amorphous GeS2 network, reaction S-S + HF → S-F + H-S of one molecule with one S-S bond, at one 2.06 Å bond picked for a low transition state, with the attacked S bonded to 2 S, and the leaving S to 1 S and 1 Ge at an angle of 96° to the bond, in the product / r2SCAN+rVV10 (remark: a learned potential made the glass) / S···S separation between the attacked centre and the departing atom: 2.92 Å / distance between the attacked S and the F of the molecule: 1.64 Å / separation of the migrating hydrogen from the molecule-derived fluorine: 5.16 Å / leaving S–transferred H separation: 1.35 Å